First-principles data

## rubidium trisulfide (Cmc2_1, #36), -0.5% biaxial strain in the (100) plane
PBE results
electron effective mass: 0.65 m0